First-principles data

La$_{2}$Si$_{2}$O$_{7}$ in the amorphous state, reaction Si-O + H2S → Si-SH + H-O of one molecule with one Si-O bond, representative scissile bond of 1.66 Å, attacked Si center 4-fold coordinated by O, departing O 2-fold by Si with a bond angle of 118° / r²SCAN+rVV10 (remark: a learned potential made the glass; the highest of 2 saddles; a higher saddle may lie on the way) / theoretical electronic gap of the cell at k = 0 in the transition state (TS) 4.46 eV
ZnSnO$_{3}$ in the amorphous state, reaction Zn-O + HF → Zn-F + H-O of one molecule with one Zn-O bond, at a single typical bond 1.93 Å long, where the attacked zinc has 4 Zn–O bonds and the leaving oxygen has 3 O–Zn and 1 O–Sn bonds, the reacting one at 110°, 119° and 126° to the others / PBE0-D3(BJ) on r²SCAN+rVV10 geometries (remark: a learned potential made the glass) / theoretical E$_{LUMO}$ − E$_{HOMO}$ at Γ for the starting cell without the molecule 3.16 eV
SiBCN glass (H atomic fraction 8%, model stoichiometry Si$_{28}$B$_{24}$N$_{54}$C$_{8}$H$_{10}$), reaction B-C + HBr → B-Br + H-C of one molecule with one B-C bond, attack on B bonded to 2 N and 1 C, at one 1.63 Å bond chosen for a low-energy TS, the leaving C linked to 3 B and 1 Si with angles of 99°, 117° and 120° to that bond / PBE0-D3(BJ) on r²SCAN+rVV10 geometries (remark: the glass is a bond-switching model; this glass's gap and easiest reactions may be those of defects; the molecule splits at another bond first) / theoretical HOMO–LUMO gap of the product cell at Γ 4.46 eV
ZrSiO$_{4}$ in the amorphous state, reaction Si-O + H2 → Si-H + H-O of one molecule with one Si-O bond, at one typical 1.65 Å bond of the attacked SiO4 unit, leaving O shared by 1 Si and 2 Zr, its other bonds at 98° and 139° to this one / PBE0-D3(BJ) on r²SCAN+rVV10 geometries (remark: a learned potential made the glass) / theoretical E$_{LUMO}$ − E$_{HOMO}$ at Γ for the starting cell without the molecule 6.26 eV / theoretical Γ-point band gap of the supercell in the pre-reaction complex 6.31 eV
amorphous GeSe2, reaction Ge-Se + HBr → Ge-Br + H-Se of one molecule with one Ge-Se bond, at one 2.65 Å bond picked as typical, with the attacked Ge bonded to 3 Se, and the leaving Se to 3 Ge at angles of 97° and 105° to the bond / PBE0-D3(BJ) on r²SCAN+rVV10 geometries (remark: a learned potential made the glass; the attacked bond doesn't fully break) / theoretical electronic gap of the cell at k = 0 in the transition state (TS) 2.29 eV / theoretical HOMO–LUMO gap of the product cell at Γ 2.25 eV
La$_{2}$O$_{3}$ in the amorphous state, reaction La-O + H2O → La-OH + H-O of one molecule with one La-O bond, at one representative 2.34 Å La–O bond, attacked La coordinated by 7 O, leaving O by 4 La at 96°, 102° and 102° to that bond / PBE0-D3(BJ) on r²SCAN+rVV10 geometries (remark: a learned potential made the glass; the attacked bond doesn't fully break; the search may have missed a lower form) / theoretical HOMO–LUMO gap of the product cell at Γ 5.71 eV
Ta$_{3}$N$_{5}$ in the amorphous state, reaction Ta-N + HCl → Ta-Cl + H-N of one molecule with one Ta-N bond, at one representative 2.04 Å Ta–N bond, attacked Ta coordinated by 5 N, leaving N by 4 Ta at 97°, 98° and 140° to that bond / PBE0-D3(BJ) on r²SCAN+rVV10 geometries (remark: a learned potential made the glass) / theoretical E$_{LUMO}$ − E$_{HOMO}$ at Γ for the starting cell without the molecule 2.97 eV
amorphous Si2N2O, reaction Si-N + H2S → Si-SH + H-N of one molecule with one Si-N bond, at one 1.87 Å bond picked for a low transition state and for a low product, with the attacked Si bonded to 1 O and 3 N, and the leaving N to 3 Si at angles of 89° and 153° to the bond / PBE0-D3(BJ) on r²SCAN+rVV10 geometries (remark: a learned potential made the glass) / theoretical E$_{LUMO}$ − E$_{HOMO}$ at Γ for the starting cell without the molecule 4.96 eV / theoretical Γ-point band gap of the supercell in the pre-reaction complex 4.91 eV / theoretical HOMO–LUMO gap of the product cell at Γ 5.10 eV
Zr$_{2}$Al$_{2}$O$_{7}$ in the amorphous state, reaction Al-O + HCl → Al-Cl + H-O of one molecule with one Al-O bond, attack at Al 5-fold coordinated by O, leaving O linked to 2 Al and 1 Zr at 111° and 127° to the reacting bond, one 1.83 Å bond chosen for low product energy / PBE0-D3(BJ) on r²SCAN+rVV10 geometries (remark: a learned potential made the glass; the molecule splits at another bond first; the attacked bond doesn't fully break) / theoretical HOMO–LUMO gap of the product cell at Γ 5.70 eV
a-SiO$_{2}$ with a low mass density, reaction Si-O + H2 → Si-H + H-O of one molecule with one Si-O bond, representative scissile bond of 1.61 Å, attacked Si center 4-fold coordinated by O, departing O 2-fold by Si with a bond angle of 146° / r²SCAN+rVV10 (remark: the glass is a bond-switching model) / theoretical E$_{LUMO}$ − E$_{HOMO}$ at Γ for the starting cell without the molecule 6.31 eV / theoretical Γ-point band gap of the supercell in the pre-reaction complex 6.37 eV
HfSiO$_{4}$ in the amorphous state, reaction Si-O + HCl → Si-Cl + H-O of one molecule with one Si-O bond, for one 1.57 Å Si–O bond chosen for a low-energy transition state, attacked Si bonded to 4 O, leaving O bonded to 1 Si and 1 Hf with a bond angle of 163° / PBE0-D3(BJ) on r²SCAN+rVV10 geometries (remark: a learned potential made the glass) / theoretical E$_{LUMO}$ − E$_{HOMO}$ at Γ for the starting cell without the molecule 6.71 eV
hydrogenated amorphous carbon (a-C:H) with 36% H (modelled as C96H54), reaction C=C + NH3 → C(NH2)-CH of one molecule with one C=C bond, at one 1.36 Å bond picked for a low transition state, with the attacked C bonded to 3 C, and the double bond's other C to 3 C at angles of 117° and 124° to the bond / r²SCAN+rVV10 (remark: the glass is a bond-switching model) / theoretical E$_{LUMO}$ − E$_{HOMO}$ at Γ for the starting cell without the molecule 2.04 eV / theoretical Γ-point band gap of the supercell in the pre-reaction complex 2.08 eV / theoretical electronic gap of the cell at k = 0 in the transition state (TS) 1.49 eV / theoretical HOMO–LUMO gap of the product cell at Γ 2.22 eV